First-principles data

tetragonal TaSiC2 [P-4m2] / PET-OMAD-S (machine-learned potential) / c44: 75.19 GPa / ν_H: 0.329 / aggregate compressional wave velocity V_P: 6.302 km/s / polycrystalline shear wave velocity: 3.182 km/s / Debye temperature (elastic): 461.7 K
trigonal HgCdS2 [P3m1] / Stillinger-Weber (force field) / c44: 29.37 GPa / ν_H: 0.286 / aggregate compressional wave velocity V_P: 4.149 km/s / polycrystalline shear wave velocity: 2.273 km/s / Debye temperature (elastic): 258.1 K
hexagonal YZr3B8 [P6/mmm] / PET-OMAD-S (machine-learned potential) / c44: 208.4 GPa / highest Gamma-point phonon wavenumber of the calculated cell: 752.3 cm⁻¹ / formation energy referenced to the P6/mmm phases of YB2 and ZrB2: -0.236 meV atom⁻¹ / ν_H: 0.148 / aggregate compressional wave velocity V_P: 8.892 km/s / polycrystalline shear wave velocity: 5.715 km/s
tetragonal Sn2GeSi [P-4m2] / GFN1-xTB (tight binding) / c44: 19.20 GPa / ν_H: 0.389 / Vickers hardness predicted by an empirical model: 2.391 GPa / aggregate compressional wave velocity V_P: 4.156 km/s / polycrystalline shear wave velocity: 1.775 km/s / Debye temperature (elastic): 196.8 K
trigonal CaGe2 [P-3m1] / PBEsol / c44: 38.11 GPa / ν_H: 0.275 / aggregate compressional wave velocity V_P: 4.484 km/s / polycrystalline shear wave velocity: 2.500 km/s / Debye temperature (elastic): 293.4 K
tetragonal TaRuN [P4/nmm] / PET-OMat-S (machine-learned potential) / c44: 136.6 GPa / ν_H: 0.262 / aggregate compressional wave velocity V_P: 6.097 km/s / polycrystalline shear wave velocity: 3.462 km/s / Debye temperature (elastic): 498.1 K
cubic ZrNi2Ga [Fm-3m], fixed TiNi2Ga cell / LDA / c44: 68.13 GPa / max. atomic spin moment m_s: 0.000 Bohr magnetons / ν_H: 0.408 / aggregate compressional wave velocity V_P: 6.216 km/s / polycrystalline shear wave velocity: 2.455 km/s / Debye temperature (elastic): 362.5 K [experiment: unstrained ZrNi2Ga (Heusler, Fm-3m): Debye temperature 300 K (calorimetric, low-temperature specific heat)]
NaCl-type HfB / PBEsol / c44: 56.46 GPa / ν_H: 0.284 / aggregate compressional wave velocity V_P: 5.173 km/s / polycrystalline shear wave velocity: 2.842 km/s / Debye temperature (elastic): 393.4 K